DFT results

Formula; Symmetry; System; Theory; Remark; Result
bare α-Al2O3(0001); -; "C atom (bonded to 3 H and C; C-C 1.49 Å) of intact adsorbed acetone, coverage 0.73 per nm²"; r2SCAN on r2SCAN+rVV10 geometries; -; C Bader charge (ground state) 0.03 e
gaseous IrH(chd)⁻; -; anion of: (1,3-cyclohexadiene)hydridoiridium; ωB97M-V//ωB97X-D3(BJ); -; 2S+1 (ground state) 2
Al3Ni2; P-3m1, No. 164; (01-11) facet, outer planes as cut: Ni/Al/Ni/Al at depths of 0.0/0.5/1.1/1.4 Å, axes: 4.0 × 4.0 × 4.9 Å; optB88-vdW//rev-vdW-DF2; not checked against measurements; surface energy σ (at mid-range chemical potentials) 2.57 J/m2
gas-phase reaction Si(CH3)3(NHSi(CH3)3) + Si(OH)(NH2)3 → Si(CH3)3(OSi(NH2)3) + Si(CH3)3(NH2); -; "second reactant: a molecular model of a silanol on nitride; surface modeled: silicon nitride"; ωB97X-D3(BJ); -; "ΔS of reaction at 1 bar and 298 K 5.7 J/(mol K); ZPE correction to ΔH_rxn 0.4 kJ mol⁻¹"
gaseous ScCl3; -; name: scandium trichloride; binary-encounter-Bethe (BEB) theory on Hartree-Fock orbitals with an ωB97M-V threshold; "not checked against measurements; Hartree-Fock's electronic state may differ from DFT's"; "Maxwellian electron-impact ionization rate coefficient at Te = 2 eV 1.7e-16 m³/s; Maxwellian electron-impact ionization rate coefficient at Te = 3 eV 1.9e-15 m³/s; Maxwellian electron-impact ionization rate coefficient at Te = 5 eV 1.5e-14 m³/s; Maxwellian electron-impact ionization rate coefficient at Te = 10 eV 8.4e-14 m³/s"
Nb_Ni in NiSi(111) (Ni/Si-terminated, site depth 4.0 Å); -; shortest axis b, longest axis c; rev-vdW-DF2; -; "h_Nb above the clean-surface top atomic plane -3.74 Å; off-centre displacement of the niobium atom 0.34 Å; nearest Nb–Si separation 2.44 Å; nearest Nb–Ni separation 2.69 Å; Bader effective charge of Nb 0.74 e; maximum relaxation distance of any host atom 0.33 Å"
an extra Ru atom in amorphous Ni60Nb40; -; relaxed from the largest voids, mean over sites; r2SCAN meta-GGA; "not checked against measurements; a learned potential made the glass"; "solution energy relative to bulk Ru 0.04 eV; solution energy at the transition state of the lowest-barrier hop (bulk Ru reference) 1.45 eV"
reduced-density amorphous InGaZnO4 (ρ = 5.24 g cm⁻³); -; "O atom (bonded to 2 Ga and 1 Zn; 2.71 Å from the defect) at an O vacancy holding two H (charge 0; as two H on metals; the missing O was bonded to 2 Ga and 1 Zn; nearest metals Ga at 1.7 Å, Ga at 1.9 Å, Zn at 3.4 Å, In at 3.9 Å and Ga at 4.1 Å)"; r2SCAN meta-GGA; "such values missed their lab check; a learned potential made the glass"; "C_Q (e²qQ/h) of ¹⁷O 4.87 MHz; quadrupolar asymmetry parameter ηQ 0.75"